{"formula": "wurtzite CdSe", "sg": "P63mc", "case": "interstitial Mo", "xc": "HSE06 hybrid DFT", "d_NN(Mo–Se) at q = +3 [Å]": 2.72, "d_NN(Mo–Se) at q = +2 [Å]": 2.74, "d_NN(Mo–Se) at q = +1 [Å]": 2.84}